DFT results

Ti2Au3 (space group C2/m) by LDA => density of states within about 0.2 eV of the Fermi energy 1.254 states/eV per atom, spin polarization near the Fermi level 21.99 %, largest atomic spin magnetic moment 0.328 Bohr magnetons
VSnS2Se2 (space group P-3m1, #164) by optB86b-vdW+SOC => density of states within about 0.2 eV of the Fermi energy 0.333 states/eV per atom, largest atomic spin magnetic moment 1.209 Bohr magnetons, largest absolute orbital contribution to an atom's magnetic moment 0.014 Bohr magnetons
Ag-Bi compound Ag3Bi (space group Pmmn, #59), lattice fixed to that of Ag3Sb by rSCAN => density of states within about 0.2 eV of the Fermi energy 0.260 states/eV per atom
HgMn3S2Te2 (space group R3m, #160), lattice fixed to that of HgZn3S2Te2 by PBEsol => density of states within about 0.2 eV of the Fermi energy 0.567 states/eV per atom, spin polarization near the Fermi level -35.13 %, largest atomic spin magnetic moment 4.178 Bohr magnetons
Cd2ScZn (space group F-43m) by PBEsol => density of states within about 0.2 eV of the Fermi energy 0.366 states/eV per atom, avg. Fermi velocity v_F 6.888 10⁵ m/s, Hill-averaged shear modulus G_H 31.45 GPa, Young's modulus (Voigt–Reuss–Hill average) 83.39 GPa, elastic stiffness c11 99.41 GPa, elastic stiffness c12 69.85 GPa
V2N (space group Pnnm) by HSEsol => density of states within about 0.2 eV of the Fermi energy 0.429 states/eV per atom
Pt-Cu-Zn compound Pt2CuZn (space group Pmm2, #25) by rMS-RPBEl => density of states within about 0.2 eV of the Fermi energy 0.434 states/eV per atom, avg. Fermi velocity v_F 6.081 10⁵ m/s
Ba-Ni-Li compound BaNi3Li2 (space group P6/mmm, #191) by HSE06 => density of states within about 0.2 eV of the Fermi energy 0.259 states/eV per atom, Hill-averaged shear modulus G_H 24.26 GPa, Young's modulus (Voigt–Reuss–Hill average) 63.58 GPa, elastic stiffness c11 96.54 GPa, elastic stiffness c12 44.36 GPa, elastic stiffness c13 28.76 GPa